{"formula": "monoclinic TiVO₄", "sg": "Pc, monoclinic", "case": "uniaxial strain ∥ [001]: +0.5%", "xc": "PBE", "magnetization M [μB per atom]": 0.17}